Simulation summary

SnFeCu₂S₄ (Fmm2) (+0.5% uniaxial strain along [100]) was studied in DFT (PBEsol), where its longest distance from Fe to its first shell of neighbours equals 2.246 Å and its mean transverse strain equals -0.168 %. ordered In₀.₂Ga₀.₈As (I4̄m2) (-2% biaxial strain in the (110) plane) was studied in DFT (PBEsol), where its volume equals 23 Å³/atom. Within revPBE, Ba2MnCoO6 (P4/mmm) is found to have a density of states within about 0.2 eV of the Fermi level of 0.628 states/eV per atom, a spin polarisation near the Fermi level of 24.61 % and a largest spin moment on one atom of 2.491 μB. Within DFT (PBEsol), a free-standing 2D crystal of ordered Cd₀.₅Zn₀.₅I₂ is found to have a mean in-plane Young's modulus of the sheet of 27.98 N/m. Within PBE+D3(BJ), ordered W₀.₅Mo₀.₅S₂ (P6̄m2) (+2% biaxial strain in the (0001) plane, other dimensions held) is found to have a static permittivity of 12. TiCuRbN₂ (P4̄m2) (-3% uniaxial strain along [100]) was studied in r2SCAN meta-GGA, where its computed band gap equals 1.0 eV. Within PET-OMat-S+D3(BJ) (machine-learned potential), SnSrRb₂IBr₅ (Pmmm) (remark: without LO-TO splitting) is found to have a top optical phonon of 193 cm-1. Within r2SCAN meta-GGA, MnCrSi₂ (Pmn2₁) (on the lattice of TiMnSi2) is found to have a largest spin moment on one atom of 2.529 μB. Au₂Sr (P6/mmm) (-1.5% biaxial strain in the (0001) plane) was studied in DFT (PBE), where its lattice constant a equals 4.728 Å, its lattice constant c equals 4.022 Å, its density equals 10.27 g/cm³, its mean distance to the nearest neighbour equals 2.950 Å, its shortest distance from Au to its first shell of neighbours equals 2.729 Å and its longest distance from Au to its first shell of neighbours equals 2.729 Å. ordered Cs₀.₅K₀.₅Br (P3̄m1) (+0.75% biaxial strain in the (0001) plane) was studied in PET-OMat-S (machine-learned potential), where its volume equals 44 Å³/atom. Within PBE0@PBE, ordered Si₀.₇₅Ge₀.₂₅O₂ (C2) is found to have a computed band gap of 7.5 eV. A free-standing 2D crystal of WTaSe₄ (+2.25% biaxial strain in its plane) was studied in DFT (PBEsol), where its mean distance to the nearest neighbour equals 2.555 Å, its height between the outermost atoms equals 3.309 Å, its shortest distance from W to its first shell of neighbours equals 2.548 Å and its longest distance from W to its first shell of neighbours equals 2.555 Å.